Simulation summary

Compound & Space group & Case & Theory & Remark & Result & experiment \\
\hline
austenite (iron) & - & - & DFT (r2SCAN) & not the ground state & magnetic moment 2.8 μB/atom & Fe (fcc, Fm-3m): saturation moment per atom 2.5 μB (film, metastable fcc, epitaxial, high-spin, lattice constant 3.65 A) \\
FeCo$_2$Si & Fm-3m & biaxially strained by +1% in the (001) plane, cell otherwise fixed & DFT (PBEsol) & - & magnetic moment 1.3 μB/atom & unstrained FeCo2Si (Fm-3m): saturation moment per atom 1.49 μB (at 4.2 or 5 K) \\
CsCl-type CoFe & - & - & DFT (LDA) & - & elastic Debye temperature 503.4 K & - \\
CeLaSb$_2$Te$_2$ & P4mm & - & PBE+D3 & - & magnetic moment 0.1 μB/atom & - \\